Relaxed structures from a DFT study of Ni on Ga's site in InGaAs2 (P-4m2)

They can include metastable forms and reference structures, such as a clean host or a free molecule. Learned potentials proposed many of the starting structures, and made any amorphous part.

A periodic cell (As128Ga63In64Ni, charge -1, net moment 2 μB), relaxed in HSE06:
256
Lattice="-16.6389 0 11.8529 16.6389 0 11.8529 0 16.6389 -11.8529" pbc="T T T"
As -0.001 14.561 -10.26
Ga -2.079 14.561 -8.891
In -0.001 8.316 -5.923
In -4.16 12.482 -5.923
In 0 12.479 -5.925
In 4.158 12.482 -5.928
As 0 6.238 -4.33
As -4.161 10.399 -4.329
As 0 10.4 -4.329
As 4.159 10.406 -4.332
As -8.325 14.552 -4.33
As -4.161 14.561 -4.33
As 0.002 14.563 -4.334
As 4.16 14.566 -4.335
As 8.318 14.566 -4.335
Ga -6.243 10.397 -2.96
Ga -2.081 10.4 -2.961
Ga 2.082 10.402 -2.96
Ga 6.239 10.43 -2.96
Ga -6.249 14.563 -2.963
Ga -2.081 14.563 -2.966
Ga 2.081 14.564 -2.964
Ga 6.239 14.574 -2.963
Ga 10.397 14.564 -2.964
As -10.4 16.586 -1.665
As -2.082 8.317 -1.595
As 2.08 8.322 -1.595
As -6.241 12.477 -1.595
As -2.079 12.482 -1.595
As 2.081 12.484 -1.593
As 6.239 12.503 -1.591
In -4.159 4.157 0.003
In 0.012 4.16 -0.01
In -8.32 8.311 0.007
In -4.162 8.315 0.003
In 0 8.319 -0.001
In 4.159 8.325 0.004
In 8.319 8.325 0.004
In -12.48 12.474 0.004
In -8.32 12.474 0.004
In -4.161 12.48 -0.001
In 0.001 12.484 0.003
In 4.159 12.488 0.007
In 8.319 12.488 0.007
In 12.477 12.484 0.003
In -12.439 16.618 -0.04
In -8.361 16.618 -0.04
As -4.163 2.08 1.601
As 0.002 2.08 1.588
As 4.17 2.08 1.551
As -8.323 6.234 1.605
As -4.164 6.237 1.6
As -0.001 6.238 1.592
As 4.158 6.24 1.592
As 8.32 6.24 1.592
As -12.481 10.394 1.599
As -8.319 10.394 1.599
As -4.159 10.399 1.594
As -0.002 10.4 1.594
As 4.158 10.405 1.599
As 8.32 10.405 1.599
As 12.479 10.4 1.594
As -12.481 14.559 1.592
As -8.319 14.559 1.592
As -4.16 14.561 1.592
As 0.003 14.562 1.6
As 4.162 14.565 1.605
As 8.316 14.565 1.605
As 12.475 14.562 1.6
Ga 2.098 2.08 2.935
Ga -6.241 2.08 2.98
Ga -2.075 2.08 2.96
Ga -10.4 6.225 2.984
Ga -6.244 6.23 2.975
Ga -2.079 6.238 2.962
Ga 2.082 6.241 2.959
Ga 6.239 6.244 2.957
Ga 10.396 6.241 2.959
Ga -14.561 10.396 2.965
Ga -10.4 10.393 2.967
Ga -6.239 10.396 2.965
Ga -2.08 10.4 2.964
Ga 2.078 10.403 2.965
Ga 6.239 10.406 2.967
Ga 10.4 10.403 2.965
Ga 14.558 10.399 2.964
Ga -14.557 14.558 2.959
Ga -10.4 14.555 2.957
Ga -6.243 14.558 2.959
Ga -2.082 14.561 2.962
Ga 2.082 14.569 2.975
Ga 6.239 14.574 2.984
Ga 10.395 14.569 2.975
As -2.081 0.001 4.332
As 2.083 0.005 4.32
As -2.081 4.159 4.332
As 2.083 4.155 4.32
As 6.239 4.156 4.318
As -10.4 8.318 4.337
As -6.238 8.319 4.333
As -2.08 8.319 4.332
As 2.078 8.32 4.331
As 6.239 8.321 4.331
As 10.4 8.32 4.331
As -14.561 12.479 4.331
As -10.4 12.478 4.331
As -6.239 12.479 4.331
As -2.081 12.48 4.332
As 2.077 12.48 4.333
As 6.239 12.482 4.337
As 10.401 12.48 4.333
As 14.559 12.48 4.332
As -6.256 4.158 4.351
In -4.164 0.005 5.927
In 0.005 0.003 5.919
In 4.162 0.003 5.916
In -4.164 4.155 5.927
In 0.005 4.157 5.919
In 4.162 4.157 5.916
In 8.316 4.157 5.916
In -12.483 8.317 5.93
In -8.317 8.317 5.93
In -4.16 8.316 5.93
In 0 8.32 5.928
In 4.158 8.317 5.925
In 8.32 8.317 5.925
In 12.478 8.32 5.928
In -8.319 12.482 5.925
In -4.161 12.479 5.928
In -0.001 12.482 5.93
In 4.156 12.482 5.93
In 8.322 12.482 5.93
In -8.325 0.045 5.981
In -12.474 4.116 5.981
In -8.326 4.116 5.981
As -4.165 2.08 7.526
As 0.001 2.08 7.52
As 4.16 2.08 7.517
As 8.318 2.08 7.517
As 12.477 2.08 7.52
As -12.475 6.247 7.523
As -8.325 6.248 7.523
As -4.161 6.238 7.523
As 0.002 6.236 7.519
As 4.16 6.233 7.518
As 8.318 6.233 7.518
As 12.476 6.236 7.519
As -8.321 10.406 7.521
As -4.161 10.4 7.524
As 0 10.399 7.524
As 4.159 10.393 7.521
As 8.318 10.393 7.521
As -4.163 14.563 7.519
As 0 14.561 7.523
As 4.163 14.552 7.523
As -12.393 2.08 7.605
As -8.407 2.08 7.605
Ga -6.28 2.08 8.855
Ga -2.084 2.08 8.887
Ga 2.081 2.08 8.889
Ga 6.239 2.08 8.889
Ga 10.397 2.08 8.889
Ga -14.551 6.236 8.89
Ga -6.249 6.236 8.89
Ga -2.081 6.236 8.887
Ga 2.081 6.236 8.889
Ga 6.239 6.225 8.89
Ga 10.397 6.236 8.889
Ga 14.558 6.236 8.887
Ga -10.4 6.296 8.909
Ga -6.243 10.402 8.893
Ga -2.081 10.4 8.892
Ga 2.082 10.397 8.893
Ga 6.239 10.369 8.893
Ga 6.239 14.503 8.909
Ga -2.08 14.563 8.887
Ga 2.088 14.563 8.89
Ni -10.4 2.08 9.045
As -10.4 4.213 10.187
As -6.247 0.004 10.252
As -2.08 0.001 10.259
As 2.081 0.002 10.261
As 6.239 0.008 10.263
As 10.397 0.002 10.261
As -14.553 4.156 10.252
As -6.247 4.156 10.252
As -2.08 4.159 10.259
As 2.081 4.158 10.261
As 6.239 4.153 10.263
As 10.397 4.158 10.261
As 14.558 4.159 10.259
As -6.241 8.322 10.258
As -2.079 8.317 10.258
As 2.081 8.315 10.26
As 6.239 8.296 10.262
As 10.397 8.315 10.26
As -10.4 8.371 10.265
As 6.239 12.428 10.265
As -6.242 12.484 10.26
As -2.082 12.482 10.258
As 2.08 12.477 10.258
In -16.627 0 11.843
In -4.173 0 11.843
In -12.439 4.181 11.813
In -8.361 4.181 11.813
In -4.173 4.16 11.843
In -0.002 0.003 11.856
In 4.159 0.005 11.862
In 8.319 0.005 11.862
In 12.479 0.003 11.856
In -0.002 4.158 11.856
In 4.159 4.155 11.862
In 8.319 4.155 11.862
In -4.161 8.319 11.852
In 0.001 8.315 11.856
In 4.159 8.311 11.859
In 0 12.48 11.852
As -8.331 2.08 13.404
As -4.163 2.08 13.441
As -4.16 6.238 13.445
As -0.002 10.399 13.447
As 0.002 2.08 13.454
As 4.161 2.08 13.462
As 8.316 2.08 13.462
As 0.003 6.237 13.453
As 4.162 6.234 13.458
Ga -10.4 2.08 14.785
Ga -6.259 2.08 14.788
Ga -2.086 2.08 14.813
Ga 2.08 2.08 14.833
Ga 6.239 2.08 14.845
Ga -2.082 6.238 14.815
Ga 2.082 6.23 14.828
As -10.4 0.004 16.17
As -6.244 0.005 16.173
As -2.08 0.001 16.184
As 2.095 0.002 16.203
As 6.239 0.003 16.215
As 10.383 0.002 16.203
As -6.244 4.155 16.172
As -2.08 4.159 16.184
As 2.095 4.158 16.203
As 6.239 4.157 16.214
As -2.081 8.319 16.185
As 2.077 8.319 16.186
In -8.323 0.003 17.769
In -4.166 0.003 17.772
In 0.003 0.005 17.78
In 4.164 0.045 17.834
In -4.166 4.157 17.772
In 0.003 4.155 17.78
As 0.004 2.08 19.379
Ga -2.077 2.08 20.74
Ga 2.119 2.08 20.708
As -2.081 0.001 22.112
As 2.086 0.004 22.105

A periodic cell (As128Ga63In64Ni, charge -1, net moment 2 μB), relaxed in DD-r2SCAN (8% exact exchange):
256
Lattice="-16.5781 0 11.8196 16.5781 0 11.8196 0 16.5781 -11.8196" pbc="T T T"
As -0.001 14.508 -10.229
Ga -2.071 14.508 -8.866
In -0.001 8.286 -5.907
In -4.145 12.437 -5.907
In 0 12.434 -5.91
In 4.143 12.436 -5.912
As 0 6.215 -4.314
As -4.146 10.361 -4.314
As 0 10.362 -4.314
As 4.144 10.368 -4.317
As -8.295 14.498 -4.315
As -4.146 14.508 -4.315
As 0.002 14.51 -4.319
As 4.145 14.512 -4.32
As 8.287 14.512 -4.32
Ga -6.22 10.359 -2.953
Ga -2.073 10.361 -2.953
Ga 2.074 10.364 -2.953
Ga 6.216 10.392 -2.953
Ga -6.226 14.509 -2.956
Ga -2.073 14.509 -2.958
Ga 2.074 14.51 -2.956
Ga 6.216 14.521 -2.956
Ga 10.359 14.51 -2.956
As -10.362 16.537 -1.674
As -2.075 8.287 -1.595
As 2.072 8.291 -1.595
As -6.218 12.432 -1.595
As -2.071 12.436 -1.595
As 2.073 12.438 -1.593
As 6.216 12.458 -1.591
In -4.144 4.142 0.002
In 0.012 4.144 -0.011
In -8.29 8.281 0.006
In -4.147 8.285 0.002
In 0.001 8.288 -0.002
In 4.144 8.294 0.003
In 8.288 8.294 0.003
In -12.434 12.428 0.003
In -8.29 12.428 0.003
In -4.146 12.434 -0.002
In 0.001 12.438 0.002
In 4.144 12.442 0.006
In 8.288 12.442 0.006
In 12.432 12.438 0.002
In -12.391 16.56 -0.043
In -8.333 16.56 -0.043
As 4.155 2.072 1.55
As -4.148 2.072 1.6
As 0.002 2.072 1.586
As -8.292 6.211 1.603
As -4.149 6.213 1.599
As -0.001 6.215 1.591
As 4.144 6.216 1.589
As 8.289 6.216 1.589
As -12.436 10.356 1.597
As -8.288 10.356 1.597
As -4.144 10.361 1.593
As -0.002 10.362 1.593
As 4.143 10.367 1.597
As 8.29 10.367 1.597
As 12.434 10.362 1.592
As -12.434 14.507 1.589
As -8.289 14.507 1.589
As -4.145 14.508 1.591
As 0.003 14.51 1.599
As 4.146 14.511 1.603
As 8.286 14.511 1.603
As 12.429 14.509 1.599
Ga 2.09 2.072 2.925
Ga 2.075 6.217 2.949
Ga 6.216 6.221 2.947
Ga -14.503 14.505 2.949
Ga -10.362 14.502 2.947
Ga -6.221 14.505 2.949
Ga -6.219 2.072 2.971
Ga -2.068 2.072 2.951
Ga -10.362 6.202 2.974
Ga -6.221 6.207 2.967
Ga -2.071 6.215 2.953
Ga -10.362 10.355 2.958
Ga -6.216 10.358 2.956
Ga -2.073 10.361 2.955
Ga 2.07 10.365 2.956
Ga 6.216 10.367 2.958
Ga 10.362 10.365 2.956
Ga 14.505 10.361 2.955
Ga -2.074 14.508 2.953
Ga 2.076 14.516 2.967
Ga 6.216 14.521 2.974
Ga 10.357 14.515 2.967
As -2.073 0.001 4.315
As 2.075 0.005 4.303
As -6.234 4.142 4.335
As -2.073 4.144 4.315
As 2.076 4.139 4.303
As 6.216 4.141 4.301
As -10.362 8.287 4.32
As -6.216 8.289 4.317
As -2.073 8.289 4.315
As 2.071 8.289 4.313
As 6.216 8.29 4.314
As 10.362 8.289 4.313
As -14.507 12.434 4.313
As -10.362 12.432 4.314
As -6.216 12.434 4.313
As -2.073 12.434 4.315
As 2.07 12.434 4.317
As 6.216 12.436 4.32
As 10.362 12.434 4.317
As 14.505 12.434 4.315
In -4.149 0.005 5.91
In 0.005 0.003 5.902
In 4.147 0.003 5.898
In -4.149 4.14 5.91
In 0.005 4.141 5.902
In 4.147 4.142 5.898
In 8.286 4.142 5.899
In -12.437 8.286 5.913
In -8.287 8.286 5.913
In -4.145 8.286 5.912
In 0 8.289 5.91
In 4.143 8.286 5.908
In 8.289 8.286 5.908
In 12.432 8.289 5.91
In -8.289 12.436 5.908
In -4.146 12.434 5.91
In -0.001 12.437 5.912
In 4.141 12.436 5.913
In 8.291 12.436 5.913
In -8.297 0.046 5.965
In -12.427 4.098 5.966
In -8.297 4.098 5.965
As -4.154 2.072 7.508
As -0.001 2.072 7.502
As 4.145 2.072 7.499
As 8.288 2.072 7.499
As 12.433 2.072 7.503
As -12.429 6.224 7.505
As -8.295 6.224 7.505
As -4.146 6.215 7.505
As 0.002 6.213 7.5
As 4.145 6.21 7.5
As 8.287 6.21 7.5
As 12.43 6.213 7.501
As -8.29 10.368 7.503
As -4.146 10.362 7.505
As 0 10.361 7.505
As 4.144 10.355 7.503
As 8.288 10.355 7.503
As -4.148 14.51 7.501
As 0 14.508 7.505
As 4.149 14.499 7.505
As -12.333 2.072 7.592
As -8.39 2.072 7.592
Ga -14.459 2.072 8.831
Ga -6.264 2.072 8.83
Ga -2.079 2.072 8.861
Ga 2.072 2.072 8.863
Ga 6.216 2.072 8.863
Ga 10.36 2.072 8.863
Ga -14.497 6.214 8.864
Ga -6.226 6.214 8.864
Ga -2.073 6.213 8.861
Ga 2.074 6.213 8.863
Ga 6.216 6.202 8.864
Ga 10.359 6.212 8.864
Ga 14.505 6.213 8.862
Ga -10.362 6.27 8.886
Ga 6.216 10.33 8.867
Ga -6.22 10.364 8.867
Ga -2.073 10.361 8.866
Ga 2.074 10.359 8.867
Ga -2.073 14.509 8.861
Ga 2.081 14.509 8.864
Ga 6.216 14.453 8.886
Ni -10.361 2.072 9.023
As -10.362 4.185 10.146
As -6.225 0.004 10.218
As -2.073 0.001 10.226
As 2.073 0.002 10.228
As 6.216 0.007 10.23
As 10.359 0.002 10.228
As -14.498 4.141 10.218
As -6.225 4.141 10.218
As -2.073 4.144 10.225
As 2.073 4.142 10.228
As 6.216 4.137 10.23
As 10.359 4.142 10.228
As 14.506 4.144 10.226
As -10.362 8.34 10.231
As -6.218 8.291 10.225
As -2.071 8.287 10.225
As 2.073 8.284 10.226
As 6.216 8.265 10.229
As 10.359 8.284 10.226
As -6.219 12.438 10.226
As -2.075 12.436 10.225
As 2.072 12.432 10.225
As 6.216 12.382 10.231
In -16.566 0 11.809
In -4.158 0 11.809
In -0.002 0.003 11.822
In 4.144 0.005 11.828
In 8.289 0.005 11.828
In 12.434 0.002 11.822
In -4.158 4.144 11.809
In -0.002 4.142 11.821
In 4.144 4.139 11.828
In 8.289 4.139 11.828
In -12.391 4.163 11.777
In -8.333 4.163 11.777
In -4.146 8.288 11.817
In 0.001 8.285 11.822
In 4.144 8.281 11.825
In 0.001 12.434 11.817
As -8.3 2.072 13.369
As -4.148 2.072 13.406
As 0.002 2.072 13.42
As 4.146 2.072 13.427
As 8.286 2.072 13.427
As -4.145 6.215 13.41
As 0.003 6.213 13.419
As 4.146 6.211 13.423
As -0.002 10.361 13.412
Ga -10.362 2.072 14.742
Ga -6.236 2.072 14.745
Ga -2.078 2.072 14.77
Ga 2.073 2.072 14.791
Ga 6.216 2.072 14.803
Ga -6.22 6.217 14.768
Ga -2.074 6.215 14.773
Ga 2.076 6.207 14.786
Ga 2.07 10.358 14.775
As -10.362 0.004 16.12
As -6.221 0.005 16.122
As -2.072 0.001 16.135
As -6.221 4.139 16.122
As -2.072 4.144 16.135
As -2.073 8.288 16.135
As 2.07 8.289 16.136
As 2.089 0.003 16.155
As 6.216 0.003 16.164
As 10.344 0.002 16.154
As 2.089 4.142 16.155
As 6.216 4.142 16.164
In -8.293 0.003 17.718
In -4.15 0.004 17.721
In 0.003 0.005 17.73
In -4.15 4.141 17.722
In 0.003 4.14 17.73
In 4.151 0.046 17.785
As 0.009 2.072 19.328
Ga -2.066 2.072 20.681
As -2.072 0.001 22.045
As 2.08 0.004 22.038

A periodic cell (As128Ga63In64Ni, charge -1, net moment 2 μB), relaxed in r2SCAN:
256
Lattice="-16.6122 0 11.8448 16.6122 0 11.8448 0 16.6122 -11.8448" pbc="T T T"
As 0 14.538 -10.25
Ga -2.076 14.538 -8.885
In -0.001 8.303 -5.92
In -4.153 12.462 -5.92
In 0.001 12.46 -5.923
In 4.152 12.462 -5.924
As 0.001 6.228 -4.323
As -4.155 10.382 -4.323
As 0 10.383 -4.323
As 4.153 10.389 -4.325
As -8.313 14.529 -4.322
As -4.155 14.538 -4.323
As 0.002 14.539 -4.327
As 4.153 14.542 -4.328
As 8.304 14.542 -4.328
Ga -6.233 10.38 -2.959
Ga -2.077 10.383 -2.96
Ga 2.079 10.385 -2.959
Ga 6.229 10.413 -2.958
Ga -6.24 14.539 -2.963
Ga -2.078 14.539 -2.965
Ga 2.078 14.54 -2.962
Ga 10.38 14.54 -2.962
Ga 6.229 14.551 -2.962
As -10.383 16.594 -1.696
As -2.079 8.304 -1.599
As 2.077 8.308 -1.599
As -6.231 12.457 -1.599
As -2.075 12.462 -1.599
As 2.078 12.464 -1.597
As 6.229 12.483 -1.595
In -4.152 4.15 0.002
In 0.014 4.153 -0.011
In -8.307 8.297 0.006
In -4.155 8.301 0.003
In 0.001 8.306 -0.002
In 4.153 8.311 0.003
In 8.305 8.311 0.002
In -12.459 12.454 0.003
In -8.308 12.454 0.003
In -4.155 12.46 -0.002
In 0.001 12.464 0.003
In 4.153 12.468 0.006
In 8.305 12.468 0.006
In 12.457 12.464 0.002
In -12.411 16.596 -0.048
In -8.355 16.596 -0.048
As -4.157 2.076 1.605
As 0.003 2.076 1.59
As 4.164 2.077 1.553
As -8.309 6.224 1.608
As -4.158 6.225 1.604
As 0 6.227 1.595
As 4.154 6.226 1.59
As 8.304 6.226 1.59
As -12.461 10.377 1.602
As -8.306 10.377 1.602
As -4.153 10.382 1.597
As -0.001 10.383 1.597
As 4.151 10.388 1.602
As 8.307 10.388 1.602
As 12.459 10.383 1.597
As -12.458 14.539 1.59
As -8.308 14.539 1.59
As -4.154 14.538 1.595
As 0.003 14.54 1.604
As 4.155 14.541 1.608
As 8.303 14.541 1.608
As 12.455 14.54 1.604
Ga 2.095 2.076 2.931
Ga -6.232 2.076 2.978
Ga -2.072 2.076 2.957
Ga -10.383 6.214 2.982
Ga -6.235 6.219 2.974
Ga -2.076 6.228 2.96
Ga 2.081 6.229 2.953
Ga 6.229 6.234 2.953
Ga -10.383 10.376 2.965
Ga -6.229 10.379 2.962
Ga -2.077 10.383 2.961
Ga 2.075 10.386 2.962
Ga 6.229 10.389 2.965
Ga 10.383 10.386 2.962
Ga 14.535 10.383 2.961
Ga -14.532 14.536 2.953
Ga -10.383 14.531 2.953
Ga -6.235 14.537 2.953
Ga -2.079 14.538 2.96
Ga 2.081 14.546 2.974
Ga 10.377 14.546 2.974
Ga 6.229 14.551 2.982
As -2.078 0.001 4.323
As 2.08 0.005 4.31
As -6.249 4.149 4.345
As 2.08 4.148 4.31
As 6.229 4.149 4.309
As -2.078 4.152 4.323
As -10.383 8.304 4.329
As -6.229 8.306 4.325
As -2.077 8.306 4.323
As 2.076 8.305 4.32
As 6.229 8.307 4.322
As 10.382 8.305 4.32
As -14.536 12.46 4.32
As -10.383 12.458 4.322
As -6.23 12.46 4.32
As -2.078 12.46 4.324
As 2.074 12.46 4.325
As 6.229 12.461 4.329
As 10.384 12.459 4.325
As 14.536 12.46 4.323
In -4.158 0.005 5.922
In 0.005 0.003 5.914
In 4.156 0.003 5.911
In -4.158 4.148 5.922
In 0.005 4.15 5.914
In 4.156 4.15 5.911
In 8.302 4.15 5.911
In -12.462 8.302 5.927
In -8.304 8.302 5.926
In -4.153 8.303 5.925
In 0.001 8.306 5.922
In 4.152 8.304 5.921
In 8.306 8.304 5.921
In 12.457 8.305 5.922
In -8.306 12.462 5.921
In -4.155 12.46 5.922
In -0.001 12.463 5.925
In 4.15 12.463 5.927
In 8.308 12.463 5.927
In -8.316 0.049 5.982
In -12.451 4.104 5.983
In -8.316 4.104 5.982
As -4.168 2.076 7.525
As -0.003 2.077 7.519
As 4.153 2.077 7.516
As 8.305 2.077 7.517
As 12.461 2.077 7.52
As -12.453 6.236 7.523
As -8.313 6.236 7.523
As -4.155 6.227 7.522
As 0.002 6.226 7.517
As 4.154 6.223 7.517
As 8.305 6.223 7.517
As 12.456 6.226 7.518
As -8.307 10.389 7.52
As -4.155 10.383 7.522
As 0 10.382 7.522
As 4.153 10.377 7.52
As 8.305 10.377 7.52
As -4.157 14.54 7.518
As 0.001 14.538 7.522
As 4.159 14.529 7.523
As -12.34 2.077 7.621
As -8.426 2.076 7.621
Ga -14.482 2.077 8.851
Ga -6.284 2.076 8.851
Ga -2.087 2.077 8.88
Ga 2.076 2.077 8.882
Ga 6.229 2.077 8.883
Ga 10.382 2.076 8.882
Ga -14.526 6.226 8.882
Ga -6.24 6.226 8.882
Ga -2.077 6.226 8.88
Ga 2.078 6.225 8.882
Ga 6.229 6.215 8.883
Ga 10.38 6.225 8.883
Ga 14.535 6.226 8.88
Ga -10.383 6.276 8.91
Ga -6.233 10.385 8.886
Ga -2.077 10.383 8.884
Ga 2.079 10.38 8.886
Ga 6.229 10.352 8.887
Ga -2.077 14.539 8.88
Ga 2.086 14.539 8.882
Ga 6.229 14.489 8.91
Ni -10.383 2.076 9.037
As -10.383 4.171 10.149
As -6.24 0.003 10.239
As -2.079 0.001 10.246
As 2.077 0.002 10.249
As 10.381 0.002 10.249
As -14.526 4.15 10.239
As -6.24 4.15 10.239
As -2.079 4.152 10.246
As 2.077 4.151 10.249
As 10.381 4.151 10.249
As 14.537 4.152 10.247
As -6.231 8.308 10.245
As -2.075 8.304 10.245
As 2.078 8.301 10.247
As 6.229 8.282 10.25
As 10.38 8.301 10.248
As -6.232 12.464 10.247
As -2.079 12.462 10.246
As 2.077 12.457 10.245
As 6.229 0.008 10.251
As 6.229 4.145 10.251
As -10.383 8.355 10.252
As 6.229 12.41 10.252
In -16.599 0 11.834
In -4.168 0 11.834
In -0.002 0.003 11.847
In 12.46 0.003 11.847
In -12.411 4.169 11.797
In -8.355 4.169 11.797
In -4.167 4.153 11.834
In -0.002 4.15 11.847
In -4.155 8.305 11.842
In 0.001 8.301 11.847
In 0.001 12.46 11.842
In 4.152 0.005 11.854
In 8.306 0.005 11.854
In 4.152 4.148 11.854
In 8.306 4.147 11.854
In 4.152 8.297 11.851
As -8.318 2.077 13.398
As -4.157 2.077 13.435
As 0.002 2.077 13.45
As -4.154 6.227 13.44
As 0.003 6.225 13.449
As -0.002 10.382 13.442
As 4.155 2.077 13.457
As 8.303 2.076 13.457
As 4.155 6.224 13.453
Ga -10.383 2.076 14.773
Ga -6.249 2.077 14.776
Ga -2.082 2.077 14.802
Ga 2.078 2.077 14.823
Ga 6.229 2.077 14.836
Ga -6.234 6.229 14.798
Ga -2.079 6.228 14.804
Ga 2.081 6.219 14.819
Ga 2.075 10.379 14.807
As -10.383 0.004 16.154
As -6.234 0.005 16.155
As -2.076 0.001 16.168
As 2.095 0.004 16.19
As 6.229 0.003 16.199
As 10.363 0.003 16.19
As -6.234 4.148 16.155
As 2.094 4.149 16.19
As -2.076 4.152 16.168
As 6.229 4.15 16.199
As -2.078 8.305 16.168
As 2.074 8.306 16.17
In -8.31 0.003 17.756
In -4.159 0.004 17.759
In 0.004 0.005 17.768
In 4.162 0.049 17.827
In -4.159 4.15 17.759
In 0.004 4.148 17.768
As 0.014 2.077 19.371
Ga -2.067 2.077 20.725
As -2.076 0.001 22.091
As 2.086 0.003 22.084
